| compound | symmetry | theory | states at the Fermi level [per eV per atom] |
|---|---|---|---|
| AgHg₂InS₄ | Cm, monoclinic | r2SCAN+rVV10 | 0.003 |
| Ni₃Rh₂Te₈ | C2/m, monoclinic | r²SCAN | 0.53 |
| Cr₂MnAl | Immm, orthorhombic | r²SCAN | 0.67 |
| La6CoRh2Au | R3 | r²SCAN | 0.86 |
| LaPd₈Ga₄ | I4/mmm, tetragonal | r²SCAN | 0.44 |
| SrRh₃P₂ | C2/m, monoclinic | r²SCAN | 0.39 |
| Fe₅CoRh₂ | I4/mmm, tetragonal | r²SCAN | 0.21 |
| Mg2PdPt | Fm-3m | r²SCAN | 0.33 |
| ScMo2 | Fd-3m | r²SCAN | 1.01 |
| La₄RhSn | P2₁/m, monoclinic | r²SCAN | 0.69 |
| MnAu4 | Immm | r²SCAN | 0.26 |
| Zr3Rh | P4/mmm | r²SCAN | 0.96 |
| Ba₂Sr₃Al₅Sn | P6̄m2, hexagonal | r²SCAN | 0.24 |
| La₂BiTe | R3̄m, rhombohedral | r2SCAN+rVV10 | 0.46 |
| Ti₆IrIn | Pm3̄, cubic | r²SCAN | 1.16 |
| Mg₂Ni₆N | Fm3̄m, cubic | r²SCAN | 0.55 |
| Mg₅Ga | Cmmm, orthorhombic | r²SCAN | 0.38 |
| TiCuGa | Imma, orthorhombic | r²SCAN | 0.48 |
| CaMnCuAs₂ | I4̄m2, tetragonal | r²SCAN | 0.21 |
| SrMg₆Cu₂ | P4/mmm, tetragonal | r²SCAN | 0.44 |
| GaBi | C2/m | r2SCAN+rVV10 | 0.40 |
| Mn2Ni5Al | Fmmm | r²SCAN | 0.72 |
| Ni3GeSe5 | P2/m | r²SCAN | 0.27 |
| Au₈In₂Bi | P1̄, triclinic | r²SCAN | 0.29 |